- AlGa3P3Sb (space group Amm2, #38), neutral Ga_Al, 32 atoms per supercell: r²SCAN mean outward relaxation of the nearest neighbours around the defect -0.006 Å, maximum change in position of a host atom 0.016 Å
- L10 PtV(101) surface, d_slab = 15.4 Å: r2SCAN+D3(BJ)-ATM density of states within about 0.2 eV of the Fermi energy 0.855 states/eV per atom
- W2NbZrN4(11-20) surface (space group P-6m2, #187), d_slab = 4.4 Å: r2SCAN+SOC density of states within about 0.2 eV of the Fermi energy 0.451 states/eV per atom
- Cd5Mg2Se2Te5 (space group Cm, #8), neutral Se_Cd (site 4 of 5), supercell size: 42 atoms, reference: pure elements: AM05 (remark: doubtful: it includes the strain energy of another functional's geometry) formation energy E_f 1.94 eV
- TiCuSb (space group I4/mmm): PET-OMAD-S (machine-learned potential) cell volume per atom 16.7 Å^3/atom
- AcBr2I (space group Cmcm, #63): MACE-MPA-0 (machine-learned potential) formation energy from the elements -2.09 eV/atom
- Pb4Sn4S2Te3Se3 (space group P2/m): vdW-DF3-opt1 (remark: doubtful: the cell and its end members may not have kept one structure) Pb2Sn2SSe3–Pb2Sn2STe3 mixing energy (R-3m endmembers as reference) 20.84 meV per atom
- AlIn3AsSb3 (space group Cm, #8): HSE06 theoretical electronic band gap 0.18 eV
- Ga3Al5As8 (space group Pmm2), Ge substituting for Ga (site 2 of 2), 1 in 6: HSE06 theoretical largest gap near E_F 1.350 eV, theoretical energy separation between the highest filled and lowest empty states 0.000 eV
- PtCuNi2Co (space group C2, #5): PBEsol density of states within about 0.4 eV of the Fermi energy 1.210 states/eV per atom, degree of spin polarisation around E_F -52.40 %, highest spin magnetic moment among all atomic sites 1.753 μB, CoNi2Cu2–CoNi2Pt2 mixing energy (Imm2 endmembers as reference) -13.16 meV per atom
- IrTi2Ge2 (space group C2/m, #12): TM density of states within about 0.2 eV of the Fermi energy 0.603 states/eV per atom
- Sn4AuCo, thin film exposing the (10-10) face, slab thickness ca. 8 Å, Miller indices {211} referred to the underlying cubic lattice: PBEsol density of states within about 0.2 eV of the Fermi energy 0.605 states/eV per atom
- BaCu2Al, (11-20) film, about 13 Å thick (on the ordered crystal's own axes), with Ca for the outermost Ba: r²SCAN theoretical electronic band gap 0.00 eV
- Cd4SSe2Te (space group R3m, #160), neutral v_Cd (next to 3 S and 1 Se), 32 atoms per supercell: revTPSS theoretical largest gap near E_F 0.836 eV, theoretical energy separation between the highest filled and lowest empty states 0.000 eV
- Ti3Si (space group Pm-3n, #223), neutral v_Ti, 32-atom host supercell, Si-rich regime: r²SCAN formation energy E_f 0.83 eV
- BiGaO3 (space group P21/c), (001) surface, 11.3 Å film: r2SCAN+rVV10 surface energy per unit area 0.64 J/m²
- D03 AlCu3, Zn_Cu (next to 8 Cu), with 8.33% zinc: r²SCAN (remark: doubtful) density of states within about 0.4 eV of the Fermi energy 0.291 states/eV per atom
- K2NiF4-type Ca2SiO4(100) surface, d_slab = 7.1 Å: HSE06 surface energy per unit area 1.19 J/m²
- Sr3SiCl2 (space group Immm), (100) surface, 12.2 Å film: HISS theoretical E_g^dir 0.666 eV
- cubic pyrochlore Nb2Ca2O7, Te_Ca, substitution level 1/8: HSE06 (remark: doubtful: two programs disagree under PBEsol) highest spin magnetic moment among all atomic sites 0.566 μB
- InAu3Sb2(110) surface (space group I4/mmm, #139), d_slab = 8.4 Å: r2SCAN+D3(BJ) theoretical electronic band gap 0.00 eV
- Ti6Ta2Mo (space group P-3), (0001) surface, 8.4 Å film: HSE06 theoretical electronic band gap 0.00 eV
- GaTi4C2S(11-20) surface (space group P-6m2, #187), d_slab = 4.7 Å: r²SCAN density of states within about 0.2 eV of the Fermi energy 0.622 states/eV per atom
- Au3BaSi (space group P4/nmm, #129): SOGGA density of states within about 0.4 eV of the Fermi energy 0.429 states/eV per atom